Computed values

Task: estimate the r²SCAN with HSE06 band edges result for interstitial Al (Alᵢ) in T2-MgAl₂C₂ (remark: further charges may be stable).
Answer: zero-phonon line for hole capture in charge state +2 1.28 eV, reorganization energy for hole capture by the q = +2 defect 0.72 eV, average phonon energy ⟨ħω⟩ for hole trapping at a defect of charge +2 49 meV, crossing-point barrier for nonradiative multiphonon hole capture by the center in charge state +2 0.11 eV, luminescence peak if a centre of charge +2 captures a hole radiatively 0.56 eV and emission linewidth at 300 K for hole capture by the +2 charge state 0.52 eV

Task: estimate the DFT (r2SCAN) result for a (110)-oriented double perovskite Ba₂ScNbO₆ surface (Fm3̄m) (outermost layer a half layer of O, subsurface a half layer of O and Ba₂ScNbO₂).
Answer: outward displacement of the outermost O atoms relative to the slab centre -0.39 Å

Q: What does r²SCAN with HSE06 band edges give for N on O's site in MgCoBO4 (Pnma) (site 4c at 0.42 0.25 0.25)?
A: The donor level (+1/0) above E_v is 1.28 eV, the donor level (+1/0) below E_c is 3.12 eV, the acceptor level (0/-1) above E_v is 2.88 eV and the acceptor level (0/-1) below E_c is 1.53 eV.

Q: What does r²SCAN with HSE06 band edges give for a substitutional Al impurity at the Ge site (Al_{Ge}) in Li₄GeO₄ (Cmcm) (remark: further charges may be stable)?
A: The acceptor level (0/-1) above E_v is 2.37 eV and the acceptor level (0/-1) below E_c is 3.82 eV.